Calculated properties

Compound, System, Functional, Remark, Activation barrier from the adsorbed state [eV], Apparent barrier (transition state vs. separated reactants) [eV]
amorphous SiO2 surface with 4.1 OH groups per nm² after Ru(tmm)(CO)3 reacts with O-H* to form O-Ru(CO)3(tmm·H)*, "reaction Ru(CO)3(tmm·H)* + H2 → RuH(CO)3(tmm·H)* + H* (with that H on an atom that held the fragment), 1.45 nm² surface unit cell", HSE06-D3(BJ)//r²SCAN+rVV10, not checked against measurements; one patch of a glass that a learned potential made; the slab has a lower form, 1.26, 1.15
"Mo (110), bare", "reaction PhPO3H2 → C6H6O3P* + H* (by C-H scission; PhPO3H2 = phenylphosphonic acid), 1.12 nm² surface unit cell", r²SCAN+rVV10, this method missed its lab check on barriers, 0.96, -3.31